DFT results

crystal  case  method  strain energy E$_s$ [meV atom⁻¹]  uniaxial tensile stress (negative in compression) [GPa]
orthorhombic CuO$_2$Sr  +2% uniaxial strain along [010]  MACE-MPA-0 (machine-learned potential)  2.112  2.470